First-principles data

compound, system, theory, remark, result
Si_ad on Si-terminated C49-HfSi2(021), "surface reconstructed within the as-cleaved cell, lowest-energy structure found", PBEsol, the same calculation in r2SCAN missed its lab check on pure metals' adatoms; may include the magnetism of the slab's underside; uses lower magnetic states in which it wasn't relaxed, "activation energy for migration along [100] 0.20 eV; sum of formation and migration energies for diffusion along [100], stoichiometric composition at 300 °C 0.55 eV; migration barrier along [100] relative to the lowest metastable state on the path 0.15 eV"
clean β-Ga2O3(010) surface, "ligand transfer O* + BBr3 → O-BBr2* + Br*, which hands Br to a top Ga atom (originally bonded to 3 O), cell area 1.37 nm²", RPBE//r2SCAN+rVV10, "not checked against measurements; the surface is metastable, as it has a lower form", "E_ads before reaction (negative = bound) -0.99 eV; energy of the product relative to the separated reactants -2.86 eV; reaction energy from the separated reactants to the product, at the best site found -2.83 eV"
α-cristobalite SiO2(101) with 4.9 single silanols per nm², "band of the antisymmetric C-H stretch of CH3 bonded to N (the lower in wavenumber of 2 such; 5 modes per cell) at the reacting site after the step O-H* + HfCp(NMe2)3 → O-Hf(C5H5)(NMe2)2* + HNMe2, 1.6 nm² cell", r2SCAN+rVV10, not checked against measurements; the product may have lower forms, out-of-plane IR intensity per cell 48 km/mol
polar orthorhombic (Pca21) Hf0.5Zr0.5O2 with La on 6.25% of the cation sites and compensating vacancies on 1.56% of the O sites, "(001) film at -1% biaxial strain, one quasi-random Hf15Zr15La2O63 cell, uniform polarization reversal with the polar and spacer layers swapping roles", r²SCAN, not checked against measurements, barrier height for polarization switching 56.1 meV per formula unit; E_reversed − E_initial (dopants fixed in place) 33.6 meV per formula unit; Psp (half the switching charge along c) 46.8 μC/cm2
the reaction NH2* + O* → NH* + OH* on Al/Ni-terminated NiAl(110), -, harmonic transition-state theory on r2SCAN+rVV10//rev-vdW-DF2, the same calculation in rev-vdW-DF2 missed its lab check on barriers, "common logarithm of the rate constant of the back reaction in s⁻¹ per site, at 300 °C and unit coverages 5.6"
SiO2/Si0.75Ge0.25(001) strained to Si, "Si dangling bond (backed by two Si and one Ge, a model of the Pb1 centre) near the interface, 1.0 Å into the Si0.75Ge0.25 from interface 1, total charge 0, reaction: Si• + HF → Si-F + H", LC-ωPBE, one path at one site in one model; an end point may not be fully relaxed; the path dips below its start; not checked against measurements, energy change of the reaction (products minus reactants) 0.57 eV
one Hf atom filling a single Si vacancy in the top atomic layer of the Si-terminated (011) facet of IrSi, c > a > b cell setting, r2SCAN+rVV10 on rescaled rev-vdW-DF2 geometries, the same calculation in rev-vdW-DF2 missed its lab check on pure metals, "substitution energy E_sub (Hf on the Si site, elemental solid reference states) -0.08 eV"
the gas-phase reaction GeBr3 → GeBr2 + Br, -, ωB97M-V//PBE0-D3(BJ), -, bond dissociation energy at 298 K (as an enthalpy) 132.3 kJ/mol; Gibbs free energy of reaction at 298 K and 1 bar 95 kJ/mol; Gibbs free energy of reaction at 500 K and 1 bar 68 kJ/mol; Gibbs free energy of reaction at 700 K and 1 bar 42 kJ/mol
gas-phase dissociative electron attachment e⁻ + Ga(allyl)3 → Ga(allyl)2⁻ + allyl, -, PBE0-D3(BJ)//ωB97X-D3(BJ), not checked against measurements, thermochemical reaction threshold ΔE(0 K) 0.75 eV
a-InGaZnO (In:Ga:Zn = 3:1:1), "O atom (neighbours Ga at 1.85 Å (which has 4 O), In at 2.15 Å (6 O), In at 2.18 Å (6 O); 3.21 Å from the defect) at an O vacancy (charge 0; the missing O was bonded to 2 In and 1 Ga; nearest metals Ga at 1.6 Å, In at 1.9 Å, In at 2.6 Å, In at 3.5 Å and In at 3.7 Å)", LAK with a full core hole on r2SCAN geometries, such values missed their lab check; a learned potential made the glass; it may ionize in a larger cell, O K-edge NEXAFS onset shift referenced to the same atom without the defect -0.36 eV; O K-edge absorption centroid shift relative to the same atom without the defect 0.14 eV
NH-terminated TiN(111) (a full NH monolayer on the sites of the next N layer), "reaction N-H* + SiMe3(NMe2) → N-SiMe3* + HNMe2 (SiMe3(NMe2) = (dimethylamino)trimethylsilane), supercell area of 0.93 nm²", RPBE//r2SCAN+rVV10, not checked against measurements, "ΔEr for forming the adsorbed products from the non-interacting reactants 0.73 eV; reaction energy including product desorption, relative to the separated reactants 0.48 eV; byproduct desorption energy, E_des -0.26 eV"
gaseous CrOCl3, name: trichlorooxochromium, ωB97M-V without VV10//ωB97X-D3(BJ), not checked against measurements, static electronic polarizability (αxx + αyy + αzz)/3 12.4 Å3